Computed values

## nickel aluminum arsenide (Ni₂AlAs) in Pmc2₁, (010) surface, 16.7 Å thick
MACE-MPA-0 (machine-learned potential) results
surface energy σ: 0.9 J/m2

## TiRuGe in P4/nmm, (001) surface, 12.1 Å film
DFT-PBE results
remark: doubtful: it includes the strain energy of another functional's geometry
surface energy σ: 0.9 J/m2

## ordered Mg₀.₅Zn₀.₅O in C2/m, (010) surface, 4.5 Å thick
PET-OMAD-S (machine-learned potential) results
surface energy σ: 2.0 J/m2

## intermetallic AlCu in R-3m, (11-20) surface, 5.5 Å thick
PET-OMat-S (machine-learned potential) results
surface energy σ: 1.2 J/m2

## Pt2NiCd in C2/m, (010) surface, 4.1 Å film
DFT-PBE results
surface energy σ: 1.6 J/m2

## B1 silver chloride, (001) surface, 10.9 Å thick
SevenNet-l3i5 (machine-learned potential) results
surface energy σ: 0.1 J/m2

## rubidium hexafluorosilicate in Fm-3m, (110) surface, 12.2 Å thick
DFT-PBEsol results
remark: doubtful: it includes the strain energy of another functional's geometry
surface energy σ: 0.2 J/m2

## khatyrkite (Al₂Cu), (100) surface, 11.9 Å thick
EAM (force field) results
surface energy σ: 1.1 J/m2

## aragonite-type lanthanum borate, (010) surface, 7.6 Å thick
DFT-PBEsol results
surface energy σ: 1.3 J/m2

## intermetallic Ir₄Pd in C2/m, (100) surface, 7.9 Å thick
PET-OMat-S (machine-learned potential) results
surface energy σ: 2.4 J/m2

## bismuth antimonide in R3m, (11-20) surface, 8.9 Å thick
WC results
remark: doubtful: it includes the strain energy of another functional's geometry
surface energy σ: 0.4 J/m2

## palladium ditelluride in P-3m1, (10-10) surface, 7.1 Å thick
rev-vdW-DF2 results
remark: doubtful: it includes the strain energy of another functional's geometry
surface energy σ: 0.5 J/m2

## ordered Ge₀.₅Si₀.₅O₂ in P2₁, (001) surface, 14.1 Å thick
PBE+D3(BJ) results
remark: doubtful: it includes the strain energy of another functional's geometry
surface energy σ: 1.6 J/m2

## TaNbCS in Imm2, (010) surface, 6.3 Å film
DFT-PBEsol results
surface energy σ: 2.5 J/m2

## beta-nickel monoaluminide, (110) surface, 16.2 Å thick
DFT (LDA) results
remark: doubtful: it includes the strain energy of another functional's geometry
surface energy σ: 2.0 J/m2

## zirconium platinum silicide (ZrPtSi) in F-43m, (110) surface, 8.6 Å thick
PET-OMat-S+D3(BJ) (machine-learned potential) results
surface energy σ: 2.4 J/m2

## intermetallic PtInGa in F-43m, (110) surface, 6.5 Å thick
DFT-PBEsol results
surface energy σ: 1.0 J/m2

## ordered Hg₀.₄Zn₀.₆S in R3m, (11-20) surface, 7.8 Å thick
rVV10 results
remark: doubtful: it includes the strain energy of another functional's geometry
surface energy σ: 0.4 J/m2

## manganese antimonide in P6₃/mmc, (10-10) surface, 13.8 Å thick
DFT (r2SCAN) results
remark: doubtful: it includes the strain energy of another functional's geometry
surface energy σ: 0.7 J/m2

## Li2O in Fm-3m, (111) surface, 16.0 Å film
DFT-PBE results
surface energy σ: 0.5 J/m2

## titanium tin oxide (TiSnO₄) in I-4m2, (100) surface, 5.8 Å thick
PET-MAD-S 1.6 (machine-learned potential) results
surface energy σ: 0.9 J/m2

## beta-LiAl in Fd-3m, (110) surface, 15.7 Å film
DFT-PBE results
surface energy σ: 0.7 J/m2

## InAlO3 in C2/m, (001) surface, 17.6 Å film
DFT-PBE results
surface energy σ: 1.4 J/m2

## magnesium gold titanium germanide (MgAu₂TiGe₂) in R3m, (11-20) surface, 4.3 Å thick
DFT-PBE results
remark: doubtful: it includes the strain energy of another functional's geometry
surface energy σ: 1.1 J/m2

## intermetallic RhCo in R-3m, (10-10) surface, 5.3 Å thick
DFT-PBE results
surface energy σ: 2.2 J/m2

## zirconium titanium nitride (Zr₂TiN₃) in I4/mmm, (110) surface, 6.8 Å thick
DFT (r2SCAN) results
remark: doubtful: it includes the strain energy of another functional's geometry
surface energy σ: 1.5 J/m2

## tungsten mononitride in P6₃mc, (10-10) surface, 9.9 Å thick
DFT-PBE results
remark: doubtful: it includes the strain energy of another functional's geometry
surface energy σ: 0.9 J/m2

## iron nickel silicide (FeNiSi₂) in P2₁, (001) surface, 4.5 Å thick
PET-OMat-S (machine-learned potential) results
surface energy σ: 1.5 J/m2

## Nb3Mo4 in C2/m, (001) surface, 7.1 Å film
DFT (LDA) results
remark: doubtful: it includes the strain energy of another functional's geometry
surface energy σ: 3.5 J/m2

## t-hafnium oxide, (100) surface, 5.4 Å thick
SevenNet-l3i5 (machine-learned potential) results
surface energy σ: 1.7 J/m2

## LaCu2Si2 in I4/mmm, (100) surface, 8.3 Å film
PET-MAD-S 1.6 (machine-learned potential) results
surface energy σ: 1.4 J/m2

## magnesium germanium phosphide in Pna2₁, (010) surface, 12.2 Å thick
DFT (r2SCAN) results
surface energy σ: 0.7 J/m2